DFT results

r²SCAN predicts that tetragonal Fe3MnTa4 (P4/mmm) has an interband contribution to ε_2 at 3 eV of 23 and an interband contribution to ε_2 at 5 eV of 15.
r2SCAN+rVV10 shifted to the HSE06 gap gives triclinic PuS4SiTl (P-1) a direct absorption edge (α = 1 μm⁻¹) of 2.86 eV, a calculated absorption onset energy minus bandgap of 0.11 eV, a direct absorption edge (α = 10 μm⁻¹) of 4.48 eV, an optical absorption coefficient for vertical transitions at a wavelength of 589 nm of 0.00 per μm and a theoretical maximum power conversion efficiency of a 0.5 μm thick solar cell from direct absorption of 5.9 %.
r²SCAN predicts that orthorhombic HTa (Cccm) has an interband contribution to ε_2 at 3 eV of 15 and an interband contribution to ε_2 at 5 eV of 13.
r²SCAN gives Mg2TiRh4Ge (P4/mmm) a bulk modulus K of 180 GPa.
HSE06 predicts that trigonal Br6CsMgTl (P312) has a calculated E_g of 2.78 eV.
r²SCAN predicts that Ba2CuIn3 (Cm) has a volume of 30.2 A^3/atom.
r²SCAN gives tetragonal AuBa4Pt2 (I-42d) a 5p-projected electron count per Ba site in the occupied bands of 6.0, an occupied Ba 5p band center relative to the Fermi level of -14.05 eV, a 5d-projected electron count per Pt site in the occupied bands of 9.5, an occupied Pt 5d band center relative to the Fermi level of -2.64 eV, a 5d-projected electron count per Au site in the occupied bands of 9.8 and an occupied Au 5d band center relative to the Fermi level of -4.70 eV.
r2SCAN+rVV10 gives triclinic C14H6Dy2K2O18 (P-1) a single-crystal elastic constant C44 of 18.8 GPa, a single-crystal elastic constant C55 of 14.7 GPa, a single-crystal elastic constant C66 of 15.1 GPa, a single-crystal elastic constant C14 of 2.3 GPa, a single-crystal elastic constant C15 of 5.7 GPa and a single-crystal elastic constant C16 of 4.6 GPa.
r²SCAN predicts that orthorhombic Mo3NbW4 (Pmmm) has a 4d-projected electron count per Nb site in the occupied bands of 4.3, an occupied Nb 4d band center relative to the Fermi level of -2.65 eV, a 5d-projected electron count per W site in the occupied bands of 4.8, an occupied W 5d band center relative to the Fermi level of -2.85 eV, a 4d-projected electron count per Mo site in the occupied bands of 5.2 and an occupied Mo 4d band center relative to the Fermi level of -2.96 eV.
r²SCAN predicts that RbCmW2O8 (C2/c) has an electron effective mass m_e* at 20° from a of 2.5 m_0, an electron effective mass at 20° from the normal to the ab plane of 3.3 m_0 and an electron effective mass along the b axis of 32 m_0.
HSE06 gives orthorhombic GeIrNb (Pnma) a calculated band gap with SOC of 0.00 eV.
r²SCAN gives BaFeN3 (C2/m) a PDOS(E_F) of barium 5d orbitals per eV per atom of Ba of 0.080, a PDOS(E_F) of iron 3d orbitals per eV per atom of Fe of 0.51 and a PDOS(E_F) of nitrogen 2p orbitals per eV per atom of N of 0.090.
r2SCAN+rVV10 predicts that tetragonal GdRbTe4 (P4/nbm) has a Neel temperature of 2.9 K, a T_MF of 7.3 K, a Curie-Weiss temperature θ_CW of -16 K, a magnon bandwidth of 0.85 meV and a maximum magnon propagation speed of 0.62 km/s.
r²SCAN predicts that orthorhombic CoHfIr (Imma) has a volume-normalized absorption cross section of a small nanosphere in water (400–700 nm) of 11 μm²/μm³ and a volume-normalized absorption cross section of a small nanosphere in water (700–1350 nm) of 3.3 μm²/μm³.
r²SCAN predicts that Pd2PtIn (Pmmn) has an unscreened Drude plasma frequency ħω_p of 4.91 eV, a lowest of the three principal unscreened plasma energies of 4.67 eV, a quasi-static Q_LSPR (−ε_1/ε_2) at 633 nm of 0.42, a solar absorptance α_s (opaque) of 36 %, a luminous transmittance of a 10 nm thick film of 26 % and a bandwidth of hyperbolic dispersion of 0.00 eV.
r2SCAN+rVV10 predicts that monoclinic CaEuI4 (P2/m) has a Bader partial charge averaged over Ca sites of 1.52 e, a Bader partial charge averaged over Eu sites of 1.46 e and a Bader partial charge averaged over I sites of -0.75 e.